Formula  Space group  Case  Method  Result
C$_{10}$H$_{4}$P$_{2}$S$_{2}$  P2$_{1}$/c, #14  -  r²SCAN+D4  formation enthalpy 0.3 eV atom⁻¹
CsKSeTe  P3m1, #156  uniaxially strained by +2.4% along [11$\bar{2}$0], zero transverse strain  DFT-PBEsol  directionally averaged hole effective mass (harmonic mean) 1.499 m_e; energy relative to the unstrained structure 1.433 meV atom⁻¹; axial stress under uniaxial loading (tensile positive) 0.583 GPa